Relaxed structures from a DFT study of Si on Al's site at the As core of the 30° Shockley partial in AlAs (F-43m)

They can include metastable forms and reference structures, such as a clean host or a free molecule. Learned potentials proposed many of the starting structures, and made any amorphous part.

The defect in the dipole's cell (Al287As288Si, net moment 1 μB), relaxed in r2SCAN:
576
Lattice="21.4726 -19.6914 0.9582 20.3661 19.6914 -0.876 0 0 16.0645" pbc="T T T"
As 12.515 9.417 -0.379
Al 14.852 10.23 -0.255
Al 28.77 10.236 -0.311
As 17.219 6.143 -0.207
As 24.188 6.133 -0.176
Al 26.5 6.947 -0.231
Al 19.544 6.954 -0.174
As 19.52 9.413 -0.187
As 26.467 9.407 -0.233
Al 21.84 10.229 -0.181
As 14.88 12.693 -0.229
Al 17.213 13.511 -0.153
Al 24.163 13.51 -0.173
Al 24.258 3.675 -0.12
As 21.848 12.69 -0.146
As 17.28 15.971 -0.063
As 24.215 15.97 -0.109
Al 15.199 0.415 0.035
Al 22.069 0.401 0.025
Al 19.613 16.807 -0.039
As 12.931 -0.425 0.096
Al 26.908 -2.863 0.222
Al 12.994 -2.874 0.251
As 29.343 -6.954 0.381
Al 10.726 -6.273 0.447
As 10.714 -3.826 0.425
As 31.693 -3.598 0.369
Al 31.672 -6.083 0.472
As 8.4 -7.009 0.603
Al 6.147 -2.855 0.746
Al 34.048 -2.819 0.827
As 6.212 -0.401 0.887
Al 3.949 0.437 0.958
As 41.274 -0.421 1.069
Al 38.975 0.412 1.131
As 34.211 -0.375 1.227
As 4.243 2.885 1.207
Al 6.609 3.666 1.273
As 6.66 6.134 1.369
Al 34.545 3.751 1.478
As 34.586 6.201 1.514
Al 9.004 6.93 1.549
As 32.238 3.022 1.636
Al 11.348 10.265 1.607
As 11.435 2.817 1.67
As 13.707 6.138 1.707
Al 29.956 7.009 1.657
As 29.939 9.458 1.678
Al 13.756 3.677 1.784
Al 27.725 3.682 1.828
As 20.708 6.133 1.841
As 27.664 6.145 1.77
Al 23.025 6.947 1.832
Al 16.039 6.955 1.788
As 16.025 9.416 1.765
As 22.993 9.404 1.823
Al 18.354 10.231 1.819
Al 25.307 10.216 1.785
As 25.298 12.673 1.82
As 30.081 -0.43 1.92
As 18.456 2.862 1.888
As 25.421 2.859 1.892
Al 20.775 3.676 1.901
As 18.371 12.691 1.856
Al 20.694 13.513 1.873
Al 23.079 16.811 1.932
As 9.542 -0.587 2.04
As 23.256 -0.422 2.035
Al 18.601 0.409 2.045
Al 25.562 0.401 2.002
As 20.757 15.973 1.956
As 16.295 -0.412 2.087
Al 11.723 0.394 2.068
As 18.759 -16.815 2.21
Al 21.074 -15.986 2.172
As 21.144 -13.525 2.248
Al 21.14 -6.148 2.249
As 21.077 -3.691 2.177
Al 16.414 -2.867 2.197
Al 23.396 -2.876 2.181
Al 16.527 -12.688 2.309
Al 23.467 -12.706 2.256
As 16.531 -10.232 2.333
As 23.492 -10.245 2.282
Al 18.846 -9.419 2.285
Al 25.821 -9.433 2.325
As 18.822 -6.962 2.267
As 25.813 -6.972 2.295
Al 14.176 -6.153 2.342
As 14.102 -3.695 2.285
As 28.098 -3.691 2.27
Al 30.422 -2.832 2.306
Al 32.213 0.669 2.303
Al 28.142 -6.149 2.365
As 30.498 -10.281 2.465
Al 11.888 -9.432 2.455
As 11.868 -6.973 2.48
As 32.842 -6.947 2.511
Al 9.536 -2.95 2.465
Al 7.236 -6.206 2.629
Al 35.186 -6.159 2.727
As 7.251 -3.763 2.698
As 35.243 -3.698 2.815
Al 37.597 -2.885 2.91
Al 7.507 0.416 2.869
As 2.85 -0.417 2.971
Al 0.555 0.42 3.03
As 37.817 -0.43 3.116
Al 35.516 0.373 3.215
As 7.803 2.843 3.292
As 35.665 2.857 3.445
Al 33.429 7.006 3.538
Al 10.178 3.592 3.606
As 10.181 6.078 3.59
As 12.515 9.418 3.639
Al 31.144 3.826 3.675
As 31.102 6.261 3.663
Al 12.51 6.941 3.691
Al 28.778 10.241 3.704
As 14.946 2.857 3.829
As 28.889 2.859 3.824
As 17.213 6.135 3.81
As 24.192 6.134 3.837
Al 19.539 6.949 3.843
Al 26.502 6.955 3.782
As 19.516 9.408 3.829
As 26.471 9.412 3.782
Al 14.85 10.235 3.762
Al 21.837 10.226 3.836
As 14.873 12.701 3.789
Al 24.161 13.509 3.844
As 21.948 2.857 3.917
Al 17.275 3.677 3.879
Al 24.256 3.675 3.893
As 21.846 12.687 3.871
Al 17.206 13.513 3.866
As 24.212 15.973 3.923
As 19.792 -0.419 4.045
As 26.688 -0.423 4.043
Al 22.092 0.401 4.03
Al 28.991 0.379 3.963
As 17.266 15.973 3.96
Al 19.597 16.806 3.977
Al 15.097 0.409 4.077
As 22.224 -16.81 4.172
Al 17.6 -15.993 4.231
Al 24.555 -15.982 4.18
As 17.592 -3.693 4.201
As 24.574 -3.698 4.211
Al 19.904 -2.873 4.172
Al 26.897 -2.87 4.245
As 12.775 -0.424 4.178
As 17.668 -13.527 4.301
As 24.629 -13.522 4.265
Al 19.983 -12.705 4.263
Al 26.965 -12.714 4.326
As 20.001 -10.243 4.291
As 26.999 -10.247 4.344
Al 15.372 -9.422 4.349
Al 22.323 -9.426 4.286
As 15.347 -6.967 4.335
As 22.306 -6.967 4.265
Al 24.632 -6.155 4.289
Al 17.658 -6.148 4.273
Al 12.955 -2.874 4.303
As 13.063 -10.238 4.435
Al 29.334 -9.426 4.449
As 29.347 -6.949 4.396
As 31.708 -3.59 4.38
Al 10.695 -6.161 4.502
Al 31.677 -6.079 4.486
As 10.659 -3.69 4.517
As 8.397 -6.999 4.616
Al 6.161 -2.892 4.744
Al 34.086 -2.851 4.828
As 6.365 -0.428 4.882
Al 32.279 0.668 4.891
Al 4.054 0.423 4.971
As 41.216 -0.421 5.094
Al 38.918 0.414 5.165
As 4.256 2.879 5.223
As 34.419 -0.442 5.258
Al 6.605 3.689 5.286
As 6.66 6.15 5.385
Al 34.567 3.759 5.475
As 34.591 6.209 5.527
Al 9.004 6.938 5.561
Al 11.348 10.269 5.622
As 11.393 2.788 5.7
As 32.279 3.001 5.654
As 13.694 6.12 5.726
Al 29.949 7.014 5.689
As 29.937 9.458 5.699
Al 13.738 3.653 5.804
Al 27.715 3.683 5.816
As 27.658 6.145 5.783
Al 16.03 6.944 5.803
Al 23.028 6.945 5.846
As 16.02 9.407 5.779
As 22.993 9.402 5.839
Al 18.349 10.224 5.834
Al 25.306 10.212 5.801
As 25.295 12.668 5.839
As 18.466 2.863 5.902
As 25.412 2.857 5.905
Al 20.783 3.676 5.916
As 20.711 6.133 5.856
As 18.367 12.685 5.869
Al 20.689 13.509 5.887
Al 23.058 16.811 5.945
As 30.275 -0.364 5.961
Al 18.632 0.41 6.035
Al 25.53 0.4 6.032
As 20.743 15.969 5.969
As 16.339 -0.421 6.051
As 23.233 -0.426 6.061
As 18.745 -16.814 6.226
Al 21.063 -15.984 6.188
As 21.069 -3.693 6.196
Al 16.439 -2.875 6.207
Al 23.389 -2.879 6.199
Al 11.652 0.384 6.242
As 21.14 -13.523 6.264
Al 16.532 -12.684 6.323
Al 23.463 -12.699 6.272
As 23.493 -10.239 6.298
Al 18.845 -9.418 6.303
Al 25.823 -9.426 6.342
As 18.818 -6.961 6.285
As 25.821 -6.962 6.311
Al 21.136 -6.149 6.266
As 14.142 -3.715 6.285
As 28.123 -3.669 6.282
Al 30.452 -2.795 6.317
As 16.531 -10.228 6.35
Al 14.187 -6.17 6.35
Al 28.152 -6.134 6.38
As 30.499 -10.275 6.481
Al 11.895 -9.459 6.454
As 11.887 -7.015 6.454
As 32.84 -6.943 6.529
Al 7.235 -6.218 6.645
Al 9.54 -3.012 6.642
As 7.235 -3.773 6.732
Al 35.183 -6.156 6.753
As 35.231 -3.694 6.857
Al 37.583 -2.877 6.938
As 2.845 -0.414 6.941
Al 0.554 0.424 7.013
Al 7.354 0.441 6.985
As 37.764 -0.417 7.172
As 9.534 -0.604 7.253
Al 35.463 0.437 7.302
As 7.776 2.861 7.312
As 35.662 2.897 7.472
Al 10.165 3.61 7.632
As 10.174 6.089 7.607
Al 33.427 7.001 7.557
Al 31.121 3.757 7.667
As 31.112 6.209 7.669
Al 12.508 6.944 7.707
As 12.514 9.42 7.654
Al 28.769 10.232 7.72
As 14.968 2.86 7.839
As 28.853 2.883 7.831
As 17.219 6.142 7.825
Al 26.499 6.943 7.801
As 19.516 9.41 7.845
As 26.466 9.401 7.798
Al 14.852 10.231 7.777
As 14.879 12.694 7.804
Al 29.028 0.433 7.914
As 21.948 2.855 7.936
Al 17.288 3.687 7.89
Al 24.259 3.674 7.912
As 24.187 6.131 7.856
Al 19.543 6.952 7.858
Al 21.836 10.224 7.851
As 21.837 12.683 7.888
Al 17.211 13.51 7.88
Al 24.149 13.501 7.857
As 24.173 15.96 7.938
As 26.727 -0.414 8.031
As 17.277 15.97 7.971
Al 19.608 16.806 7.997
As 12.994 -0.461 8.129
As 19.771 -0.417 8.072
Al 15.241 0.418 8.058
Al 22.077 0.399 8.056
As 22.222 -16.808 8.183
Al 24.553 -15.979 8.191
As 17.589 -3.692 8.23
As 24.582 -3.692 8.223
Al 19.901 -2.872 8.195
Al 17.605 -15.985 8.254
As 17.67 -13.521 8.319
As 24.627 -13.52 8.277
Al 19.985 -12.702 8.281
Al 26.963 -12.713 8.346
As 20.004 -10.241 8.306
Al 22.325 -9.424 8.303
As 22.311 -6.964 8.28
Al 24.636 -6.151 8.304
Al 17.654 -6.149 8.294
Al 13.015 -2.92 8.309
Al 26.907 -2.864 8.253
As 26.997 -10.246 8.363
Al 15.366 -9.426 8.369
As 15.341 -6.969 8.359
As 29.343 -6.951 8.414
As 31.694 -3.597 8.401
As 13.052 -10.235 8.461
Al 29.332 -9.427 8.466
Al 10.742 -6.305 8.502
Al 31.673 -6.081 8.504
As 10.777 -3.891 8.53
As 8.403 -7.016 8.627
Al 6.102 -2.893 8.745
Al 34.049 -2.819 8.858
As 6.145 -0.425 8.909
Al 3.903 0.448 9.001
As 41.26 -0.421 9.103
Al 38.965 0.413 9.164
As 4.233 2.891 9.244
As 34.212 -0.374 9.258
Al 6.595 3.688 9.313
As 6.654 6.148 9.409
Al 34.545 3.749 9.51
As 34.586 6.199 9.547
Al 9.001 6.936 9.585
Al 11.348 10.267 9.64
As 11.443 2.825 9.691
As 32.237 3.021 9.668
As 13.709 6.141 9.738
Al 29.956 7.003 9.69
As 29.94 9.45 9.708
As 9.597 -0.599 9.798
Al 13.768 3.682 9.811
As 27.663 6.142 9.803
Al 16.041 6.957 9.82
As 16.025 9.416 9.798
Al 25.309 10.217 9.814
As 25.302 12.675 9.847
As 18.462 2.863 9.92
As 25.421 2.858 9.925
Al 20.779 3.678 9.933
Al 27.724 3.68 9.86
As 20.71 6.135 9.873
Al 23.027 6.948 9.864
As 22.995 9.406 9.855
Al 18.354 10.231 9.852
As 18.369 12.691 9.89
Al 20.691 13.511 9.907
As 30.08 -0.43 9.952
Al 25.563 0.401 10.035
As 20.748 15.971 9.998
Al 23.068 16.808 9.977
As 16.326 -0.417 10.111
As 23.257 -0.422 10.07
Al 11.797 0.41 10.053
Al 18.623 0.41 10.075
As 18.755 -16.814 10.242
Al 21.069 -15.983 10.205
As 21.08 -3.691 10.21
Al 16.437 -2.872 10.24
Al 23.398 -2.876 10.213
As 21.141 -13.523 10.281
Al 16.528 -12.69 10.341
Al 23.464 -12.704 10.29
As 23.49 -10.243 10.315
Al 18.846 -9.421 10.318
As 18.824 -6.963 10.3
As 25.812 -6.971 10.329
Al 21.141 -6.148 10.281
As 14.132 -3.714 10.339
As 28.098 -3.69 10.302
Al 30.422 -2.832 10.338
Al 32.213 0.668 10.335
As 16.532 -10.233 10.365
Al 25.82 -9.431 10.361
Al 14.188 -6.17 10.38
Al 28.141 -6.148 10.398
Al 9.549 -2.99 10.445
As 30.497 -10.277 10.499
Al 11.896 -9.456 10.498
As 11.885 -7.005 10.528
As 32.842 -6.945 10.544
Al 7.241 -6.208 10.643
As 7.254 -3.756 10.703
Al 35.186 -6.158 10.76
As 35.242 -3.697 10.848
Al 7.496 0.419 10.792
Al 37.595 -2.885 10.945
As 2.818 -0.42 11.007
Al 0.532 0.424 11.066
As 37.815 -0.43 11.152
Al 35.514 0.373 11.25
As 7.821 2.827 11.304
As 35.663 2.856 11.479
Al 10.193 3.592 11.638
As 10.184 6.076 11.62
Al 33.433 6.996 11.575
Al 31.144 3.824 11.708
As 31.103 6.258 11.696
Al 12.513 6.942 11.724
As 12.515 9.418 11.671
Al 28.78 10.232 11.732
As 17.216 6.138 11.842
Al 26.503 6.955 11.815
As 26.471 9.414 11.813
Al 14.85 10.236 11.795
As 14.872 12.701 11.823
As 14.952 2.861 11.858
As 28.889 2.858 11.857
Al 17.282 3.68 11.91
Al 24.257 3.677 11.926
As 24.192 6.136 11.87
Al 19.543 6.952 11.876
As 19.521 9.412 11.862
Al 21.842 10.23 11.867
As 21.854 12.691 11.904
Al 17.206 13.513 11.9
Al 24.17 13.512 11.871
Al 28.992 0.379 11.996
As 21.949 2.858 11.95
As 17.263 15.973 11.996
As 24.238 15.975 11.959
Al 19.594 16.806 12.016
As 12.812 -0.433 12.149
As 19.793 -0.417 12.085
As 26.688 -0.423 12.077
Al 15.127 0.414 12.084
Al 22.094 0.403 12.066
As 22.218 -16.808 12.206
Al 24.55 -15.979 12.218
As 17.607 -3.694 12.244
As 24.575 -3.697 12.244
Al 19.915 -2.872 12.209
Al 17.598 -15.993 12.265
As 17.668 -13.528 12.335
As 24.626 -13.52 12.3
Al 19.982 -12.705 12.297
As 20.001 -10.243 12.324
Al 22.322 -9.426 12.32
As 22.307 -6.966 12.299
Al 17.665 -6.151 12.31
Al 24.632 -6.154 12.323
Al 12.973 -2.875 12.34
Al 26.898 -2.87 12.278
Al 26.963 -12.714 12.37
As 26.998 -10.247 12.382
Al 15.377 -9.429 12.386
As 15.356 -6.974 12.375
As 29.346 -6.949 12.43
As 31.707 -3.59 12.413
As 13.07 -10.251 12.478
Al 29.333 -9.426 12.484
Al 10.696 -6.191 12.531
Al 31.676 -6.079 12.519
As 8.397 -7.004 12.636
As 10.637 -3.689 12.569
Al 6.183 -2.868 12.739
As 6.377 -0.414 12.846
Al 34.085 -2.851 12.862
Al 32.28 0.667 12.924
Al 4.055 0.423 12.974
As 41.211 -0.421 13.135
Al 38.915 0.414 13.203
As 34.419 -0.443 13.293
As 4.264 2.875 13.25
Al 6.625 3.657 13.32
As 6.667 6.127 13.417
Al 34.567 3.755 13.51
As 34.593 6.204 13.565
Al 9.007 6.93 13.596
As 11.404 2.782 13.724
As 32.28 2.999 13.688
Al 29.95 7.014 13.721
As 29.937 9.46 13.732
Al 11.348 10.266 13.655
Al 13.742 3.653 13.837
Al 27.715 3.685 13.849
As 13.697 6.12 13.757
As 27.659 6.147 13.816
Al 16.032 6.946 13.836
As 16.022 9.409 13.811
Al 25.318 10.227 13.833
As 18.465 2.865 13.935
As 25.413 2.859 13.938
Al 20.783 3.68 13.949
As 20.714 6.138 13.889
Al 23.032 6.952 13.879
As 23.003 9.413 13.871
Al 18.352 10.227 13.867
As 18.373 12.687 13.901
As 25.316 12.693 13.869
Al 20.696 13.512 13.919
As 30.275 -0.365 13.994
As 20.757 15.972 14
Al 23.075 16.816 13.975
As 16.321 -0.414 14.09
As 23.232 -0.425 14.097
Al 18.621 0.412 14.07
Al 25.53 0.401 14.066
Al 21.062 -15.983 14.223
As 21.074 -3.692 14.234
Al 16.443 -2.868 14.238
Al 23.392 -2.878 14.234
Al 11.669 0.359 14.169
As 18.743 -16.814 14.26
As 21.138 -13.523 14.298
Al 23.462 -12.699 14.308
As 23.493 -10.239 14.331
Al 18.847 -9.419 14.338
As 18.822 -6.962 14.322
As 25.821 -6.962 14.344
Al 21.139 -6.148 14.301
As 14.143 -3.709 14.321
As 28.123 -3.669 14.315
Al 16.533 -12.686 14.358
As 16.534 -10.23 14.387
Al 25.823 -9.426 14.377
Al 14.192 -6.167 14.383
Al 28.152 -6.134 14.413
Al 30.452 -2.796 14.35
As 30.499 -10.282 14.513
Al 11.896 -9.461 14.488
As 11.89 -7.01 14.489
As 32.839 -6.946 14.561
Si 9.549 -2.962 14.616
Al 7.268 -6.218 14.672
As 7.307 -3.737 14.743
Al 35.181 -6.157 14.786
As 35.229 -3.695 14.89
Al 37.581 -2.877 14.972
As 9.585 -0.659 14.96
As 2.869 -0.412 14.965
Al 0.571 0.422 15.044
Al 7.406 0.385 14.966
As 37.764 -0.418 15.209
Al 35.464 0.436 15.337
As 7.806 2.814 15.339
As 35.663 2.895 15.507
As 10.178 6.077 15.637
Al 33.427 7.003 15.59
Al 10.179 3.593 15.667
Al 31.121 3.758 15.7
As 31.112 6.211 15.702
Al 12.509 6.941 15.74
Al 29.029 0.434 15.946
As 14.963 2.861 15.875
As 28.854 2.884 15.863
Al 17.283 3.687 15.924
As 21.947 2.857 15.969
As 19.76 -0.415 16.107
As 26.728 -0.413 16.064
As 22.229 -16.809 16.213
Al 24.561 -15.984 16.221
Al 19.899 -2.87 16.228
Al 17.606 -15.987 16.289
As 24.631 -13.524 16.308
Al 19.985 -12.703 16.315
As 20.006 -10.242 16.34
Al 22.326 -9.424 16.337
As 22.312 -6.965 16.314
Al 24.637 -6.15 16.337
Al 17.653 -6.145 16.326
As 17.585 -3.687 16.262
As 24.584 -3.692 16.258
As 17.671 -13.523 16.353
Al 26.969 -12.723 16.375
As 26.999 -10.254 16.393
Al 15.366 -9.422 16.402
As 15.34 -6.964 16.394
As 13.051 -10.231 16.495
Al 29.332 -9.431 16.497
